In experiments on Li (phase not stated), the electron–phonon coupling constant is 0.41 (empirical, from tunnelling, Tc and specific heat). linear response in r²SCAN gives 9R Li in R-3m an electron-phonon coupling λ of 0.37.